Simulation summary

1. hexagonal TiB$_{2}$, neutral interstitial O atom, 24-atom cell, B-rich growth conditions: PBE (remark: doubtful: it includes the strain energy of another functional's geometry) E$_{f}$ 2.89 eV
2. ThRu$_{3}$B$_{2}$ (P6/mmm), neutral Ru vacancy, relative to the pure elements, supercell of 36 atoms: PBEsol E$_{f}$ 2.57 eV
3. SrAlGe (P-6m2), neutral antisite Al on the Ge sublattice, relative to the pure elements, supercell of 24 atoms: PBEsol E$_{f}$ 0.80 eV
4. Se (P3$_{1}$21), neutral native Se interstitial, relative to the pure elements, supercell of 27 atoms: PBEsol E$_{f}$ 1.75 eV